With MS2, we obtain for the (010) surface of SnS (space group Pnma) (6.0 Å film) an electron affinity (EA) of 4.29 eV. In the lab, SnS (Pnma) shows an electron affinity of 3.65 eV (single crystal, 300 K, XPS and IPES).

Calculations on Al2NP (11-20) (space group R3m) (film thickness 6.9 Å) with HSE06 yield an electron affinity (EA) of 3.49 eV.

Calculations on CdZnO2 (11-20) (space group R3m) (film thickness 10.1 Å) with PBEsol yield an electron affinity (EA) of 5.06 eV.

With PBEsol, we obtain for the (11-20) surface of CdZnTe2 (space group P3m1) (8.8 Å film) an electron affinity (EA) of 3.57 eV.